Q: What does PBE+D3(BJ) give for HfSnS2Se2 (P3m1)?
A: The lowest optical-branch frequency at the BZ center (negative for an imaginary mode) is 23.95 cm-1.

Q: What does MACE-MPA-0 (machine-learned potential) give for ordered AlSb0.5As0.5 (P-4m2) (at 4 GPa)?
A: The mean atomic volume is 25 Å3/atom.